Calculated properties

| formula | space group | case | method | remark | result |
|---|---|---|---|---|---|
| gaseous V(NtBu)Cl3 | - | name: (tert-butylimido)trichlorovanadium | ωB97M-V//ωB97X-D3(BJ) | the ion is at best metastable | change in the cation's energy on relaxing from the neutral's geometry -0.46 eV |
| gaseous MoHCl4 | - | name: tetrachlorohydridomolybdenum | binary-encounter-Bethe (BEB) theory on G0W0 levels//ωB97X-D3(BJ) | not checked against measurements | electron-impact ionization rate coefficient (Maxwellian electrons, kT = 2 eV) 3.9e-16 m³/s; electron-impact ionization rate coefficient (Maxwellian electrons, kT = 3 eV) 3.6e-15 m³/s; electron-impact ionization rate coefficient (Maxwellian electrons, kT = 5 eV) 2.5e-14 m³/s; electron-impact ionization rate coefficient (Maxwellian electrons, kT = 10 eV) 1.4e-13 m³/s |
| free-standing (100) slab of tetragonal (P42/nmc) Hf<sub>0.5</sub>Zr<sub>0.5</sub>O<sub>2</sub> with 8 cation layers | - | hkl relative to a 3.6 Å × 3.6 Å × 5.2 Å cell, alternating Hf and Zr cation planes, each surface covered with 3 HF per 37 Å² cell | LDA on r2SCAN+rVV10 geometries | not checked against measurements; it may have no barrier to the lower form; only metastable | surface energy (mean of both faces, relative to the crystal and free HF at 0 K) -1.0 J/m2; energy relative to the bulk monoclinic (P21/c) phase and free HF at 0 K -217.3 meV per cation |
| alpha-Al2O3 | R-3c | F on O's site next to Ga on Al's site, charge 0, spin 1/2, about C1 symmetry, nucleus: O with 3 Al at 1.85 to 1.98 Å and 1 Ga at 2.02 Å, 2.02 Å from the atom with the most spin | PBEsol on HSE06 geometries | this charge is never the stable one | isotropic ¹⁷O hyperfine coupling a -18.3 MHz; axial ¹⁷O hyperfine coupling b (A∥ = a + 2b) -2.68 MHz; quadrupole coupling eQVzz/h of ¹⁷O 2.14 MHz; net spin on the atom (in its Voronoi cell) 0.016 electrons |
| InP | F-43m | Bi on P's site at the In core of the 90° Shockley partial, Burgers vector 1/6⟨112⟩, line along ⟨110⟩, glide plane (111), core structure: glide set, with the double-period reconstruction, one defect per 16.7 Å of line | r²SCAN | not checked against measurements; includes the potential of a charged line, which depends on the cell | transition level above the bulk valence band (+2/0, at the core) 0.74 eV |
| purple gold (AuAl<sub>2</sub>) | Fm-3m, No. 225 | Cu<sub>Al</sub> defect | r²SCAN | - | Bader charge of Cu 0.12 e; magnetic moment of Cu 0 μB; relaxation volume -1.6 Å³; shortest Cu-Au distance 2.65 Å; shortest Cu-Al distance 2.95 Å |
| Ge(100)-(2×1), with one SH and one H on each dimer, and every SH on the same side of the row | - | surface S atom (bonded to Ge, and to Hf of the adsorbate; accepting an H bond from S; 0.1 Å below the adsorbate-free surface's top heavy atom) beside the adsorbed product of the step S-H* + HfCl4 → S-HfCl3* + HCl, coverage 0.78 per nm² | r2SCAN on r2SCAN+rVV10 geometries | the product may have lower forms | Bader charge of S (ground state) -0.89 e; Bader charge of S (with the core hole, counting its charge) -0.56 e |
| added F atom at a regular Si-Si bond near the Si<sub>4</sub>O<sub>5</sub>N<sub>2</sub>/Si(001) interface | - | at a depth of 0.1 Å in amorphous Si<sub>4</sub>O<sub>5</sub>N<sub>2</sub> from interface 2 | HSE06 | one site in one model; a lower state of another sort isn't counted; the defect moves or rebonds away from this site; includes a wider rearrangement of the stack; its depth differs with its charge; not checked against measurements | binding energy (positive if bound) relative to a free F atom (Fermi level at the CBM of Si) 4.09 eV |
| SiO2 on Si0.75Ge0.25(001) strained to Si | - | Si atom (bonded to 3 O at 1.61 to 1.65 Å and 1 Si at 2.52 Å; 1.3 Å from the defect's centre; 5.6 Å into the amorphous SiO2 from the other interface) at an O vacancy (charge 0; 5.6 Å into the amorphous SiO2 from the interface) in a stack | r2SCAN ΔSCF on HSE06 geometries | atoms' shifts narrowly missed their lab check; one small model of the interface; the alloy is an ordered stand-in; the frozen core made Si's shifts 12% too large in test molecules; includes this model's interface dipole | core-level Si 2p binding-energy shift (relative to the mean line inside the Si0.75Ge0.25 without the defect) 3.75 eV |
| a free-standing (101) film of 6 cation layers cut from tetragonal (P42/nmc) HfO2 | - | indexed on a 3.6 × 3.6 × 5.2 Å cell, with 2 H2O taken up on each face, doped with 1 Ti for Hf per 45 Å² cell, dopants in the second cation layer at the face with the lower vacuum level before doping | LDA on r2SCAN+rVV10 geometries | not checked against measurements; the doped film is only metastable; sensitive to the arrangement of H | change on doping in the vacuum-level step (face with the higher vacuum level before doping minus face with the lower vacuum level before doping) 0.44 eV |
| amorphous In-Ga oxide (In:Ga = 3:1) | - | O atom (bonded to 4 In; 3.88 Å from the defect) at interstitial H (charge -1; as a hydroxyl; nearest metals In at 2.4 Å, Ga at 2.6 Å, In at 2.6 Å, In at 2.7 Å and In at 2.8 Å) | HSE06 on r2SCAN geometries | such values missed their lab check; a learned potential made the glass; it may ionize in a larger cell; metals trap two of the electrons, and in HSE06 such forms are almost never as stable as charge +1 | quadrupole coupling C_Q of ¹⁷O -2.37 MHz |
| the gas-phase ligand exchange PtH(CH3)(cod) + AlH3 → PtH2(cod) + AlH2(CH3) | - | cod: 1,5-cyclooctadiene | PW6B95-D3(BJ)//ωB97X-D3(BJ) | not checked against measurements | reaction enthalpy at 298 K -44.6 kJ/mol |
| bixbyite scandium(III) oxide | - | Al<sub>Sc</sub>–v<sub>O</sub> complex, most stable configuration of each charge state | DD-r2SCAN | not checked against measurements | relaxation volume (charge 0) -7.7 Å³; slope of the formation energy with tensile biaxial strain in the (001) plane (charge 0, minimum over orientations) 84 meV/%; slope of the formation energy with tensile biaxial strain in the (001) plane (charge 0, maximum over orientations) 122 meV/%; slope of the formation energy with tensile strain under uniaxial stress along [110] (charge 0, minimum over orientations) 28 meV/%; slope of the formation energy with tensile strain under uniaxial stress along [110] (charge 0, maximum over orientations) 62 meV/% |
| reaction SiH3N(CH3)2* → N(CH3)2* + SiH3* on Co/Si-terminated CoSi(100) precovered with 3.2 Me-amd per nm² | - | 1.56 nm² cell, Me-amd: N,N'-dimethylacetamidinate | harmonic transition-state theory on r2SCAN+rVV10//rev-vdW-DF2 | the same calculation in rev-vdW-DF2 missed its lab check on clean surfaces' barriers; the layer has a lower arrangement that the search missed; the energy of spin polarization is rev-vdW-DF2's; only an estimate, as no saddle converged; the slab's lower magnetic state isn't used; may be too fast, as any rise to the separated fragments isn't counted | log10 of the reaction probability per collision from the gas (300 °C, if the layer doesn't block it) -15.4 |
| elemental silicon (Si) | - | Rh<sub>Si</sub> defect, charge 0, 1 unpaired e⁻, defect conc. 1E20/cm³, temp. 300 K, BTE-RTA | PBEsol (partly with r2SCAN force constants) + T-matrix and Boltzmann transport | the same calculation in r2SCAN missed its lab check; leaves out scattering by the defect's spin or reorientation; rough, as its electronic state depends on the k-points | phonon frequency (below which 50% of the heat is carried) 2.9 THz; phonon mean free path (below which 50% of the heat is carried) 86 nm |
| SiCl<sub>2</sub>N(CH<sub>3</sub>)<sub>2</sub>* dissociation to SiClN(CH<sub>3</sub>)<sub>2</sub>* and Cl* on Mo/Si-terminated t-MoSi<sub>2</sub>(110) | - | - | RPBE//rev-vdW-DF2 | not checked against measurements | reaction energy (each species adsorbed separately) -0.29 eV |
| an O vacancy near the interface of SiO2 on the polar faces of GaN | - | 1.1 Å into the amorphous SiO2 from interface 2, the N face, (000-1), of GaN against SiO2, total charge 0, reaction: Si-Si + H2O → Si-OH + H-Si | HISS | one path at one site in one model; the bonds that change differ from those named; not checked against measurements | energy of the initial state relative to the neutral site alone and H2O in the gas -0.23 eV; energy of the transition state relative to the neutral site alone and H2O in the gas 2.04 eV; energy of the final state relative to the neutral site alone and H2O in the gas 0.03 eV |
| gaseous CoCp(C2Me2)(CO) | - | name: (2-butyne)(carbonyl)(cyclopentadienyl)cobalt | B2GP-PLYP-D3(BJ)//ωB97X-D3(BJ) | not checked against measurements; the double hybrid and the other functionals disagree; spin-contaminated | adiabatic ionization energy 7.44 eV; adiabatic electron affinity (the anion is rearranged) -0.63 eV |
| the aqueous cleavage of the Si-N bond of Si(OH)F2-NHSiH3 (a cluster model of silicon nitride) by H2F3⁻ | - | 3 further explicit waters, etchant at 1 mol/L, associative path | LC-ωPBE-D3(BJ)/SMD//B3LYP-D4 | this method missed its lab check; no saddle was found, so a constrained structure stands in for it | Gibbs energy of the third transition state relative to the separated reactants (Si-N breaks, 25 °C) 4.6 kJ/mol |
| amorphous 3:1:1 indium-gallium-zinc oxide | - | In atom (bonded to 5 O; 3.59 Å from the defect) at interstitial H (charge -1; as H on metal; nearest metals In at 1.9 Å, In at 1.9 Å, Ga at 3.2 Å, Ga at 3.3 Å and Ga at 3.3 Å) | LAK on r2SCAN geometries | such values missed their lab check, which had only other elements; a learned potential made the glass; usually not the lowest form at this charge; the sign means little, as η is near 1 | quadrupole coupling C_Q of ¹¹⁵In 263 MHz |
| 4H-carborundum | P6<sub>3</sub>mc, No. 186 | Os<sub>Si</sub> defect, 4H polytype, charge +1, spin 1/2, on the quasi-cubic site of Si, about Cs symmetry, nucleus: Si with 4 C at 1.88 to 1.90 Å, 3.15 Å from the atom with the most spin | r2SCAN on HSE06 geometries | - | net spin on the atom (in its Voronoi cell) -0.001 electrons |
| amorphous In<sub>2</sub>O<sub>3</sub> | - | O atom (bonded to 3 In; 2.86 Å from the defect) at an O vacancy holding two H (charge +2; as one H on metal and a hydroxyl; the missing O was bonded to 4 In; nearest metals In at 2.1 Å, In at 2.1 Å, In at 2.4 Å, In at 2.6 Å and In at 3.5 Å) | HSE06 on r2SCAN geometries | such values missed their lab check; a learned potential made the glass | quadrupole coupling C_Q of ¹⁷O -5.54 MHz |
| scandium trialuminide (Al<sub>3</sub>Sc) | Pm-3m, No. 221 | Re diffusion by exchange with a vacancy, on the Al sublattice, in a pair with one Al vacancy | PBEsol on r2SCAN geometries | not checked against measurements; activation energies built on it missed their lab check | migration barrier (in all three dimensions) 2.45 eV; top of the highest hop in which the guest moves (above the lowest guest-vacancy pair) 2.45 eV |
| the transition state of the gas-phase protolysis NbH3Cp2 + N2H4 → NbH3(NH2NH)Cp + CpH | - | singlet path | ωB97X-D3(BJ) | - | H-C distance (forming bond) 1.31 Å; H-C Mayer bond order (forming bond) 0.58 |
| gaseous Si(allyl)(OMe)3 | - | name: (allyl)trimethoxysilane | G0W0@ωB97X-D3(BJ)//ωB97X-D3(BJ) | - | binding energy of occupied level 13 (counted from the highest, with levels of like energy grouped) 15.7 eV; binding energy of occupied level 14 (counted from the highest, with levels of like energy grouped) 16.2 eV; binding energy of occupied level 15 (counted from the highest, with levels of like energy grouped) 16.6 eV; binding energy of occupied level 16 (counted from the highest, with levels of like energy grouped) 17.9 eV; binding energy of occupied level 17 (counted from the highest, with levels of like energy grouped) 18.6 eV |
| P at the coincidence-site interface joining Cu(001) to TiN(001) | - | substituting on the most open Cu site, one solute atom per 0.83 nm², matched at 13:9 surface cells, rotated by 33.7°, TiN strained by 1.5% and 1.5% | r²SCAN | not checked against measurements; an idealized interface, with no sites tried inside the TiN | segregation energy from a substitutional site in bulk Cu (negative if bound) -0.39 eV |
| rhenium (Re) | P6<sub>3</sub>/mmc, No. 194 | Au diffusion by exchange with a vacancy, on the Re sublattice, in a pair with one Re vacancy | RPBE on r2SCAN geometries | not checked against measurements | migration barrier (within the (001) plane) 1.79 eV; upper bound on the migration barrier (in all three dimensions) 2.01 eV; top of the highest hop in which the guest moves (above the lowest guest-vacancy pair) 1.62 eV; solute-vacancy binding energy (positive if they attract) 0.27 eV |
| surface reaction CH<sub>2</sub>* → CH* + H* on aluminum-terminated D023-ZrAl<sub>3</sub>(110) | - | - | rev-vdW-DF2 | not checked against measurements | reaction energy (each species adsorbed separately) 0.40 eV |
| pseudomorphic Al0.25Ga0.75N on GaN(0001) | - | Al atom (bonded to 3 N at 1.86 Å; 2.1 Å from the defect's centre; 4.0 Å into the Al0.25Ga0.75N from the interface at the Ga face (0001) of GaN) at an N vacancy (charge +1; 6.1 Å into the Al0.25Ga0.75N from the interface at the Ga face (0001) of GaN) in a stack | HSE06 ΔSCF | atoms' shifts narrowly missed their lab check; one small model of the interface; the alloy is an ordered stand-in; the frozen core made Al's shifts 12% off in test molecules | core-level Al 2p binding-energy shift (relative to the mean line inside the Al0.25Ga0.75N without the defect) 0.90 eV |
| splitting of Sn(OH)-OSnOH (SnO model cluster) at the Sn–O bond by H<sub>2</sub>O<sub>2</sub> (its O–O bond remaining unbroken) under aqueous conditions | - | 3 additional explicit water molecules, 1 M etchant, pathway in which the metal first binds the incoming group | PBE0-D3(BJ)/SMD//B3LYP-D4 | this method missed its lab check; the metal has fewer neighbors than in many solids, so may react far more easily than its film; the metal may hold too few waters; ωB97M-V's barriers on metals are below measured ones; forms with a further bridge, which can be much lower, were left out | Gibbs energy barrier at 25 °C (largest rise from the reactants or any minimum reached first) 37.0 kJ/mol; log10 of the Eyring rate per bond in s⁻¹ (25 °C, 1 mol/L of etchant) 6.3 |
| monoclinic zirconium oxide | P2<sub>1</sub>/c, No. 14 | Al<sub>Zr</sub>–v<sub>O</sub> complex, charge 0, spin 1/2, on the O site with 3 Zr at a mean 2.09 Å, about C1 symmetry, nucleus: Zr with 6 O at 2.04 to 2.26 Å, with the most spin | DD-PBE0 on HSE06 geometries | hardly checked against measurements for such a metal; the orbital term is left out, and may be large; the isotropic part lacks core polarization | axial ⁹¹Zr hyperfine coupling b (A∥ = a + 2b) -15.2 MHz |
| amorphous GeS2 | - | reaction S-S + HCl → S-Cl + H-S of one molecule with one S-S bond, at one 2.06 Å bond picked as typical, with the attacked S bonded to 1 S and 1 Ge, and the leaving S to 1 S and 1 Ge at an angle of 95° to the bond | transition-state theory on r2SCAN+rVV10 | not checked against measurements; a learned potential made the glass; other bonds change too; the highest of 2 saddles; no tunnelling or back reaction | log10 of the prefactor in s⁻¹ (including the zero-point term, 25 °C) 13.4; log10 of the rate constant in s⁻¹ (once the molecule is beside the bond, 400 °C) 1.9; log10 of the rate per bond in s⁻¹ (in equilibrium with the gas at 1 bar, 400 °C) -4.0; log10 of the prefactor in s⁻¹ (including the zero-point term, 400 °C) 13.0; log10 of the rate constant in s⁻¹ (once the molecule is beside the bond, 900 °C) 6.5; log10 of the rate per bond in s⁻¹ (in equilibrium with the gas at 1 bar, 900 °C) 0.5 |